DFT results

| compound | case | method | remark | ²⁷Al Fermi contact coupling A<sub>iso</sub> [MHz] | ²⁷Al anisotropic hyperfine constant b (A∥ = a + 2b) [MHz] |
|---|---|---|---|---|---|
| wurtzite AlN | zirconium substituting for aluminum (ZrAl), charge 0, spin 1/2, about Cs symmetry, nucleus: Al with 4 N at 1.87 to 1.92 Å, 3.01 Å from the atom with the most spin | r²SCAN on HSE06 geometries | the isotropic part lacks core polarization | 28.7 | 0.53 |